crystal & system & theory & remark & C-I separation at the saddle point for the dissociating bond [Å] & transition-state imaginary-mode wavenumber with immobile slab atoms, sign dropped [cm-1] & net atomic Bader charges summed over the adsorbate in the transition state [e] & zero-point energy contribution to the forward activation barrier [eV] \\
\hline
Ru(0001) surface step CH3CH2I(a) → C2H5(a) + I(a) (1.9 MeCp/nm² preadsorbed) & 1.59 nm² cell & rev-vdW-DF2 & further bonds break past the saddle & 2.66 & 59 & -0.14 & -0.09 \\